crystal; system; method; remark; standard ΔG at 25 °C [kJ/mol]
aqueous conversion of [Hg(H2O)6]²⁺ (octahedral, singlet) to [Hg(H2O)7]²⁺ (capped octahedral, singlet); reaction balanced with liquid water; r2SCAN-D4/SMD//B3LYP-D4 with no outer waters; not checked against measurements; 0.2